DFT results

* ordered In₀.₅Ga₀.₅N in P3m1, No. 156, at 2 GPa: PET-MAD-S 1.6 (machine-learned potential) (remark: without LO-TO splitting) highest zone-center phonon 670 cm-1
* PdCo₃ in Cmmm, No. 65: MACE-MPA-0 (machine-learned potential) (remark: without LO-TO splitting) highest zone-center phonon 242 cm-1
* IrCu₂Ti in F4̄3m, No. 216: SevenNet-0 (machine-learned potential) (remark: without LO-TO splitting) highest zone-center phonon 184 cm-1
* TiFe in Pm-3m, +3.6% biaxial strain in the (001) plane: AM05 (remark: without LO-TO splitting) highest zone-center phonon 224 cm-1
* Ca2BiTaO6 in I4/m: MACE-MPA-0 (machine-learned potential) (remark: without LO-TO splitting) highest zone-center phonon 778 cm-1
* CdCl2-type NiCl2 in R-3m, -4.5% biaxial strain in the (0001) plane: MACE-MPA-0+D3(BJ) (machine-learned potential) (remark: without LO-TO splitting) highest zone-center phonon 271 cm-1
* cubic perovskite SrHfO₃: WC (remark: without LO-TO splitting) highest zone-center phonon 604 cm-1
* ordered Ge₀.₅Sn₀.₅O₂ in Cmmm, No. 65: PBEsol (remark: without LO-TO splitting) highest zone-center phonon 773 cm-1